Computed values

## 1T-SnSe2 (space group P-3m1), -1.5% uniaxial strain along [1-100]
PBE+D3(BJ) results
E$_{strain}$: 1.639 meV/atom
uniaxial stress (tension positive): -1.368 GPa